crystal	symmetry	method	result
monoclinic HfZr5C4	C2/m	r2SCAN	reflectance (450 nm) 39 %; reflectance (550 nm) 39 %; reflectance (633 nm) 47 %; reflectance (650 nm) 49 %
orthorhombic Rb5Nb2S4Cl9	Immm	r2SCAN+rVV10 shifted to the HSE06 gap	computed onset above band gap 0.76 eV; onset of direct absorption at 10 per μm 3.45 eV; direct absorption at 589 nm 0.00 per μm; efficiency of an ideal solar cell 0.5 μm thick by direct absorption 2.1 %
monoclinic CaSb2F12	C2	r2SCAN+rVV10	energy above hull 7 meV/atom; cohesive energy 4.10 eV/atom; density 4.03 g/cm³; formation energy with spin-orbit coupling -2.869 eV/atom
rhombohedral Rb3TlPu3Se8	R-3m	r2SCAN+rVV10	states at the Fermi level per eV per atom of its element (Tl 6s) 0.23; states at the Fermi level per eV per atom of its element (Tl 6p) 0.010; states at the Fermi level per eV per atom of its element (Pu 6d) 0.084; states at the Fermi level per eV per atom of its element (Pu 5f) 2.83; states at the Fermi level per eV per atom of its element (Se 4p) 0.061
rhombohedral BaMg2(PO4)2	R-3	r2SCAN	nearest neighbours (P–O) 1.51 Å; nearest neighbours (Mg–O) 2.05 Å; nearest neighbours (Ba–O) 2.87 Å
orthorhombic La3Ag4Sn2Ge2	Immm	r2SCAN	permittivity at 633 nm (ε1) 6.7; permittivity at 633 nm (ε2) 20
monoclinic RhSBr	C2/m	r2SCAN+rVV10 shifted to the HSE06 gap	refractive index at long wavelengths 2.97; electronic permittivity 8.85; refractive index at 589 nm 3.55; birefringence at long wavelengths 0.550; birefringence at 589 nm 0.664; onset of direct absorption at 1 per μm 2.09 eV
tetragonal YAgOSe	P4/nmm	r2SCAN	electrons per atom (filled shells, Se 4p) 4.9; band centre from the valence band top (filled shells, Se 4p) -2.32 eV
tetragonal Li3B5O8(OH)2	P41212	r2SCAN shifted to the HSE06 gap	onset of direct absorption at 1 per μm 8.53 eV; computed onset above band gap 0.66 eV; onset of direct absorption at 10 per μm 9.00 eV; direct absorption at 589 nm 0.00 per μm; efficiency of an ideal solar cell 0.5 μm thick by direct absorption 0.0 %
cubic Zr3Fe20B6	Fm-3m	r2SCAN	mean Bader charge (Zr) 1.48 e; mean Bader charge (Fe) 0.07 e; mean Bader charge (B) -0.97 e
NaLiPbO3	C2/m	r2SCAN	field gradient Vzz (Na) -0.21 ×10²¹ V/m²; field gradient's asymmetry (Na) 0.87; quadrupole coupling size (Na) 0.528 MHz; highest NQR line (Na) 0.296 MHz; field gradient Vzz (Pb) 7.30 ×10²¹ V/m²; field gradient's asymmetry (Pb) 0.35
monoclinic BaAgCuF6	C2	r2SCAN+U	site moments (Ag) 0.58 μB; site moments (Cu) 0.80 μB
Ba2MgTe3	Pnma	r2SCAN+rVV10	distance to the next valence band 0.00 eV
cubic Ba4Ga3Si20	Pm-3n	r2SCAN	nearest neighbours (Si–Si) 2.33 Å; nearest neighbours (Ga–Si) 2.47 Å; nearest neighbours (Ba–Si) 3.35 Å
monoclinic Li2YMnSe4	P2/m	r2SCAN	net moment 0.50 μB/atom
monoclinic K6Cl5F	C2/m	r2SCAN + spin-orbit coupling	r2SCAN gap with the coupling 5.81 eV
monoclinic EuAcAl3O7	P21	HSE06	computed band gap 1.95 eV
LaAgAl2Si	Imm2	r2SCAN	resistivity times mean free path along worst axis 34.6 ×10⁻¹⁶ Ω m²
rhombohedral AgCoSe2	R-3m	r2SCAN	field gradient Vzz (Se) 7.16 ×10²¹ V/m²; field gradient's asymmetry (Se) 0.00
LiGdPt4	F-43m	r2SCAN	mean Bader basin volume (Li) 3.9 Å³; mean Bader basin volume (Gd) 16.7 Å³; mean Bader basin volume (Pt) 21.5 Å³
orthorhombic Mg2CoRuAs2	Ibam	r2SCAN	states at the Fermi level per eV per atom of its element (Co 3d) 0.75; states at the Fermi level per eV per atom of its element (Ru 4d) 0.97; states at the Fermi level per eV per atom of its element (As 4s) 0.044; states at the Fermi level per eV per atom of its element (As 4p) 0.38
monoclinic SrGa4Sn2	C2/c	r2SCAN	energy of formation -0.22 eV/atom
orthorhombic La7Pd2S2	Imm2	r2SCAN	mean Bader charge (La) 0.97 e; mean Bader charge (Pd) -1.87 e; mean Bader charge (S) -1.53 e
tetragonal ZrPtGa5	P4/mmm	r2SCAN	plasma frequency 5.63 eV; rms Fermi velocity 7.45 ×10⁵ m/s; resistivity times mean free path 12.3 ×10⁻¹⁶ Ω m²; lowest plasma frequency 4.12 eV; highest plasma frequency 6.25 eV; resistivity times mean free path along best axis 10.1 ×10⁻¹⁶ Ω m²